a-InGaZnO$_{4}$ at a low density of 4.75 g/cm³, O atom (bonded to 3 Ga at 1.85 to 1.91 Å), defect-free, melt-quenched sample 5
functional: LAK on r²SCAN geometries
remark: such values missed their lab check; a learned potential made the glass
¹⁷O quadrupole coupling C_Q (eQV_zz/h): 2.33 MHz

alpha-quartz SiO$_{2}$ [#154], Si vacancy defect complexed with P incorporated on the Si sublattice, charge -3, C1 symmetry, local vibrational mode: the highest of 2 found about its light atoms, mainly a stretch of O-P
functional: PBEsol at r²SCAN's lattice
remark: its lab check passed, but had no case like this; further local modes may be missing
harmonic frequency ω: 1316 cm⁻¹